DFT results

ωB97M-V//ωB97X-D3(BJ) predicts that the formation of SiF₃ and SiCl₃F from SiF₄ and SiCl₃ via gas-phase abstraction has an Eckart κ(T) for the highest transition state at T = 100 °C of 1, an Eckart κ(T) for the highest transition state at T = 200 °C of 1, an Eckart κ(T) for the highest transition state at T = 300 °C of 1 and an Eckart κ(T) for the highest transition state at T = 400 °C of 1. ωB97M-V//ωB97X-D3(BJ) predicts that the gas-phase protolysis RuH(O)F3 + H2 → RuH2(O)F2 + HF has an Eckart κ(T) for the highest transition state at T = 100 °C of 2.1, an Eckart κ(T) for the highest transition state at T = 200 °C of 1.5, an Eckart κ(T) for the highest transition state at T = 300 °C of 1.3 and an Eckart κ(T) for the highest transition state at T = 400 °C of 1.2. ωB97M-V//ωB97X-D3(BJ) gives the gas-phase formation of Ga(C₂H₅)₂(PH₂) and C₂H₆ from Ga(C₂H₅)₃ and PH₃ by protonolysis an Eckart κ(T) for the highest transition state at T = 100 °C of 4, an Eckart κ(T) for the highest transition state at T = 200 °C of 2.2, an Eckart κ(T) for the highest transition state at T = 300 °C of 1.7 and an Eckart κ(T) for the highest transition state at T = 400 °C of 1.4. ωB97M-V//ωB97X-D3(BJ) gives the gas-phase insertion MoCp2Cl2 + SiCl2 → Mo(SiCl3)Cp2Cl (remark: spin-contaminated) an Eckart κ(T) for the highest transition state at T = 100 °C of 1.1, an Eckart κ(T) for the highest transition state at T = 200 °C of 1.1, an Eckart κ(T) for the highest transition state at T = 300 °C of 1 and an Eckart κ(T) for the highest transition state at T = 400 °C of 1. ωB97M-V//ωB97X-D3(BJ) predicts that the gas-phase ligand-exchange reaction SiH(OCH₃)₃ + SiH₄ → SiH₂(OCH₃)₂ + SiH₃OCH₃ has an Eckart κ(T) for the highest transition state at T = 100 °C of 1, an Eckart κ(T) for the highest transition state at T = 200 °C of 1, an Eckart κ(T) for the highest transition state at T = 300 °C of 1 and an Eckart κ(T) for the highest transition state at T = 400 °C of 1. ωB97M-V//ωB97X-D3(BJ) predicts that the gas-phase formation of Ti(CH₃)(OOH)Cl₂ and HCl from Ti(CH₃)Cl₃ and H₂O₂ by protonolysis has an Eckart κ(T) for the highest transition state at T = 100 °C of 1.2, an Eckart κ(T) for the highest transition state at T = 200 °C of 1.1, an Eckart κ(T) for the highest transition state at T = 300 °C of 1.1 and an Eckart κ(T) for the highest transition state at T = 400 °C of 1.1. ωB97M-V//ωB97X-D3(BJ) gives the gas-phase ligand exchange Ti(CH3CH(CH3)O)4 + SiH2Cl2 → Ti(CH3CH(CH3)O)3Cl + SiH2ClOCH(CH3)2 an Eckart κ(T) for the highest transition state at T = 100 °C of 1, an Eckart κ(T) for the highest transition state at T = 200 °C of 1, an Eckart κ(T) for the highest transition state at T = 300 °C of 1 and an Eckart κ(T) for the highest transition state at T = 400 °C of 1. ωB97M-V//ωB97X-D3(BJ) predicts that the gas-phase ligand exchange Ti(CH3)2Cp2 + BH3 → TiH(CH3)Cp2 + BH2CH3 has an Eckart κ(T) for the highest transition state at T = 100 °C of 1, an Eckart κ(T) for the highest transition state at T = 200 °C of 1, an Eckart κ(T) for the highest transition state at T = 300 °C of 1 and an Eckart κ(T) for the highest transition state at T = 400 °C of 1.